First-principles data

## Sr3Ga3Ge2NbO14 (No. 150)
DFT-r2SCAN results
remark: signs depend on the cell's orientation
purely electronic Pockels coefficient r11: 0.41 pm/V
purely electronic Pockels coefficient r41: 0.00 pm/V

## ximengite (BiPO4)
DFT-r2SCAN results
remark: signs depend on the cell's orientation
purely electronic Pockels coefficient r11: -0.35 pm/V
purely electronic Pockels coefficient r41: 0.00 pm/V